Simulation summary

FeNiP (P-62m), reaction: uptake_S
functional: the RPA on a reaction (on r²SCAN's orbitals)
energy given off on taking up solid S by the RPA: 0.71 eV per S atom

hexagonal dipalladium silicide, reaction: uptake_S
functional: the RPA on a reaction (on r²SCAN's orbitals, with some energies from r²SCAN)
remark: with the correction of another form of a product
energy given off on taking up solid S by the RPA: 0.49 eV per S atom

CoGa₃ (P4₂/mnm)
functional: the RPA on a reaction (on r²SCAN's orbitals)
energy given off on taking up solid S by the RPA: 1.39 eV per S atom

NbRe₂Rh₅ (Pmmn), reaction: uptake_S
functional: the RPA on a reaction (on r²SCAN's orbitals)
energy given off on taking up solid S by the RPA: 0.98 eV per S atom

Ni2B (I4/mcm), reaction: uptake_S
functional: the RPA on a reaction (on r²SCAN's orbitals)
energy given off on taking up solid S by the RPA: 0.67 eV per S atom